crystal  space group  case  theory  remark  result
ordered GaP0.2As0.8  R3m, #160  -  PET-OMat-S (machine-learned potential)  -  B0 63 GPa
KBe2BO3F2  R32, #155  N substitutional on O, 1 in every 12 substituted  DFT-PBEsol  -  a 4.442 Å; lattice parameter c 18.86 Å; average distance from the dopant site to its nearest neighbor 1.436 Å; relative change in volume per atom 0.561 %
ZrSn2Se5S  -  nanosheet  rSCAN  -  electron affinity 5.67 eV
Hf2Nb2C2PN  I4/mmm, #139  -  DFT-PBE  doubtful: it includes the strain energy of another functional's geometry  ΔH_mix relative to HfNbCN (P4/mmm) and HfNbCP (P4/mmm) 54.24 meV atom⁻¹
Th2Al  I4/mcm  (101) surface, 11.2 Å film  DFT (r2SCAN)  -  average distance from each atom to its closest neighbor 3.062 Å; distance between the top and bottom atomic planes of the slab 9.706 Å; shortest interatomic distance 2.838 Å
PdSe2  Pa-3  (010) surface, 6.3 Å film  DFT-PBE  doubtful: it includes the strain energy of another functional's geometry  γ_surf 0.09 J/m2
ordered CdS0.5Se0.5(11-20) slab  P3m1, #156  4.3 Å thick film  DFT-PBE  -  average distance from each atom to its closest neighbor 2.518 Å; distance between the top and bottom atomic planes of the slab 2.730 Å; shortest interatomic distance 2.484 Å
HfTaNbC3  P3m1, #156  -  WC  -  DOS near EF (about ±0.4 eV) 0.296 states/eV per atom
zinc germanium arsenide  -  (110)-oriented film, approximately 8 Å thick, with P on the outermost As sites  hybrid DFT (HSE06)  -  valence band maximum below the vacuum level 5.43 eV
Al5InSb6(10-10) slab  P31m, #157  19.6 Å thick film  DFT (LDA)  -  valence band maximum below the vacuum level 4.94 eV
TaW2Mo  Cmm2, #35  -  PET-OMAD-S (machine-learned potential)  -  B0 255 GPa
ordered Si0.5Sn0.5  Pm, #6  -  DFT-PBE  -  D_calc 4.385 g cm⁻³; average distance from each atom to its closest neighbor 2.530 Å; a 7.434 Å; cell parameter along the b axis 4.261 Å; lattice parameter c 7.465 Å; conventional-cell β 109.9 °